Calculated properties

* α-Nb$_2$C (space group Pnma, #62), Nb-site Ta (site 2 of 2), on 1 of 16 sublattice sites: PBEsol substitutional energy -0.11 eV
* Sn3Ge3Se4Te2 (space group Cm), Bi substituting for Te (next to 4 Ge and 2 Sn), 1 in 6: LDA (remark: doubtful) substitutional energy 0.97 eV
* TlSe-type InTe, Te-site P, on 1 of 16 sublattice sites: TM (remark: doubtful: it includes the strain energy of another functional's geometry) substitutional energy 0.99 eV
* Zr$_8$C$_5$N$_3$ (space group R$\bar{3}$m, #166), N-site Cl, on 1 of 6 sublattice sites: SevenNet-l3i5 (machine-learned potential) substitutional energy 2.08 eV
* Ca5P8 (space group C2/m), La substituting for Ca (site 1 of 3), 1 in 10: vdW-DF3-opt2 substitutional energy 0.07 eV
* CdI2-type SiS2 (space group P-3m1), Cu substituting for Si, 1 in 9: PET-OMat-S+D3(BJ) (machine-learned potential) substitutional energy 2.62 eV
* Ti4Al (space group C2/c), Tl substituting for Al, 1 in 6: HSE06 (remark: doubtful: it includes the strain energy of another functional's geometry) substitutional energy 1.05 eV
* Ru2PtNiAl4 (space group P4/mmm), Cu substituting for Ni, 1 in 4: PET-OMat-S (machine-learned potential) substitutional energy 0.60 eV
* HfTiAl$_4$ (space group F$\bar{4}$3m, #216), Al-site Ga, on 1 of 32 sublattice sites: HSE06 (remark: doubtful: it includes the strain energy of another functional's geometry) substitutional energy -0.02 eV
* RhTe$_6$I$_3$ (space group R$\bar{3}$c, #167), Rh-site Ru, on 1 of 4 sublattice sites: MACE-MPA-0 (machine-learned potential) (remark: doubtful: it includes the strain energy of another functional's geometry) substitutional energy 0.63 eV
* KV3Sb5 (space group P6/mmm), Si substituting for Sb (3-fold site), 1 in 15: TM (remark: doubtful: it includes the strain energy of another functional's geometry) substitutional energy 0.43 eV
* YCuO$_3$ (space group Pnma, #62), Y-site Hf, on 1 of 8 sublattice sites: GAM (remark: doubtful: it includes the strain energy of another functional's geometry) substitutional energy -1.01 eV